Calculated properties

TiO2(101) (P4_2/mnm)/BaI2(001) (Pnma) was studied in r2SCAN+rVV10, where its interfacial work of separation equals 0.615 J m-2, its closest atomic contact across the interface equals 2.69 Å and its interface dipole equals 0.494 eV.
NaF(100) (Fm-3m)/HfO2(11-1) (P2_1/c) was studied in r2SCAN+rVV10, where its interfacial work of separation equals 0.695 J m-2, its closest atomic contact across the interface equals 2.24 Å and its interface dipole equals -2.22 eV.
Within r2SCAN+rVV10, MgWO4(010) (P2/c)/ZnWO4(010) (P2/c) is found to have an interfacial work of separation of 1.54 J m-2, a closest atomic contact across the interface of 2.14 Å and an interface dipole of -0.179 eV.
Within r2SCAN+rVV10, PdHg(110) (P4/mmm)/BaSnF6(11-20) (R-3) (remark: this method failed a lab check: work of separation) is found to have an interfacial work of separation of 0.381 J m-2.
I-42d CdSnP2(110) on Pnma LaInO3(100) was studied in r2SCAN+rVV10, where its interfacial work of separation equals 1.21 J m-2, its closest atomic contact across the interface equals 2.08 Å and its interface dipole equals 0.798 eV.
Within r2SCAN+rVV10, ZrO2(100) (P4_2/nmc)/Bi2GeO5(100) (Cmc2_1) is found to have an interfacial work of separation of 1.61 J m-2, a closest atomic contact across the interface of 2.11 Å and an interface dipole of -1.41 eV.
GaP(100) (F-43m)/LaAlO3(100) (Pm-3m), lattice match 3 was studied in r2SCAN+rVV10, where its interfacial work of separation equals 1.44 J m-2, its closest atomic contact across the interface equals 1.85 Å and its interface dipole equals 1.77 eV.
Within r2SCAN+rVV10, Ni3Sn4(100) (C2/m)/CaS(100) (Fm-3m), lattice match 2 (remark: this method failed a lab check: work of separation) is found to have an interfacial work of separation of 1.33 J m-2.
Ia-3 Lu2O3(110) on P-43m Cu3NbSe4(110) was studied in r2SCAN+rVV10, where its interfacial work of separation equals 0.921 J m-2, its closest atomic contact across the interface equals 1.85 Å and its interface dipole equals -1.04 eV.
Within r2SCAN+rVV10, BaMoO3(100) (Pm-3m)/SrHfO3(010) (Pnma) (remark: this method failed a lab check: work of separation) is found to have an interfacial work of separation of 3.04 J m-2.
P63/m Si3N4(10-10) on R-3m Ba3As2O8(01-12) was studied in r2SCAN+rVV10, where its interfacial work of separation equals 1.82 J m-2, its closest atomic contact across the interface equals 1.68 Å and its interface dipole equals 1.72 eV.
Within r2SCAN+rVV10, Pt(111) (Fm-3m)/CuAu3(111) (Pm-3m) is found to have an interfacial work of separation of 3.51 J m-2, a closest atomic contact across the interface of 2.70 Å and a contact potential of 0.630 eV.
Rb2O(111) (Fm-3m)/MoTe2(0001) (P6_3/mmc) was studied in r2SCAN+rVV10, where its interfacial work of separation equals 0.340 J m-2, its closest atomic contact across the interface equals 3.59 Å and its interface dipole equals -2.55 eV.
TiSe2(0001) (P-3m1)/GaN(10-10) (P6_3mc) was studied in r2SCAN+rVV10 (remark: this method failed a lab check: work of separation), where its interfacial work of separation equals 0.548 J m-2.
Fm-3m Au(111) on Fd-3m C(100), fit 3 was studied in r2SCAN+rVV10 (remark: this method failed a lab check: work of separation), where its interfacial work of separation equals 2.04 J m-2.
AlAs(110) (F-43m)/BaMg2Bi2(10-11) (P-3m1) was studied in r2SCAN+rVV10, where its interfacial work of separation equals 0.584 J m-2, its closest atomic contact across the interface equals 2.58 Å and its interface dipole equals 1.13 eV.